Computed values

At the SevenNet-l3i5 (machine-learned potential) level, Al substituting for W in HfWSi (Pnma) (1 in 8) shows a substitution energy E_sub of 0.10 eV. At the PBEsol level, the (010) surface of ZrAuInTe₃ (Cmcm) (14.9 Å slab) shows a density of states within about 0.2 eV of the Fermi energy of 0.161 states/eV per atom. At the HSE06 level, a two-dimensional structure of LaOAt shows a theoretical maximum gap around the Fermi energy of 4.393 eV and a theoretical highest occupied to lowest unoccupied eigenvalue gap of 4.393 eV. At the r2SCAN+rVV10 level, substitutional In on the Pd site in NiPd₂Pt₂Co₃ (P4̄m2) (1 of 8 replaced) shows a density of states within about 0.4 eV of the Fermi energy of 0.832 states/eV per atom, an electron spin polarization in an energy window around E_F of -65.81 %, a net magnetic moment of the simulation cell (spin only) of 33 μB and a largest single-site spin moment (m_max) of 2.194 μB. At the HSE06 level, substitutional Ga on the Ru site in L21 AlRu₂Nb (1 of 16 replaced) shows a substitution energy E_sub of 2.89 eV. At the r2SCAN+D3(BJ) level, a sheet of V2Sn3Se10 (C2/m) (2 layers) shows a density of states within about 0.2 eV of the Fermi energy of 0.312 states/eV per atom, an electron spin polarization in an energy window around E_F of 64.37 % and a largest single-site spin moment (m_max) of 1.483 μB. According to HSE06, a neutral Sb vacancy (site 1 of 4) in Ga5AlSb6 (Pmm2) (24-atom cell, from the pure elements) (remark: doubtful: it includes the strain energy of another functional's geometry) has a defect formation enthalpy ΔH_f of 3.39 eV. At the r2SCAN+rVV10 level, the (10-10) surface of Sc2ZrAl6 (P6/mmm) (6.6 Å film) shows an E_surf of 1.54 J/m². At the r2SCAN level, Na substituting for K (site 4 of 4) in K4SnO4 (P-1) (1 in 16) shows a substitution energy E_sub of 0.18 eV. At the PBEsol level, the (100) surface of MnCuSrGe₂ (I4̄m2) (8.4 Å slab) shows a density of states within about 0.2 eV of the Fermi energy of 0.613 states/eV per atom, an electron spin polarization in an energy window around E_F of 1.68 % and a largest single-site spin moment (m_max) of 3.414 μB. At the r2SCAN-L level, Pt₂PdCr (P4/mmm) (remark: doubtful: it includes the strain energy of another functional's geometry) shows an alloy formation enthalpy from the Pm3̄m parent compounds CrPt₃ and CrPd₃ of -15.07 meV atom⁻¹. According to HSE06, the (100) surface of AuFrSe (Cmcm) (14.6 Å slab) has a theoretical E_g of 2.32 eV. At the HSE06 level, the (101̄0) surface of ordered Ta₁.₅Nb₁.₅Pt (R32) (4.2 Å slab) (remark: doubtful: it includes the strain energy of another functional's geometry) shows an E_surf of 2.80 J/m². According to r2SCAN, the (101) surface of Fe2Ni3Cu (P4/mmm) (12.1 Å film) has a density of states within about 0.2 eV of the Fermi energy of 0.679 states/eV per atom, an electron spin polarization in an energy window around E_F of -53.57 % and a largest single-site spin moment (m_max) of 3.166 μB. At the r2SCAN level, neutral Zn on the Zr site (13-fold site) in ZnFeZr₆ (C2/m) (32-atom host supercell) shows a mean outward relaxation of the nearest neighbours around the defect of -0.052 angstrom and a maximum host-atom displacement of 0.210 angstrom. According to LDA, Mg₂BaO₃ (Immm) has a theoretical maximum gap around the Fermi energy of 3.099 eV and a theoretical highest occupied to lowest unoccupied eigenvalue gap of 3.099 eV.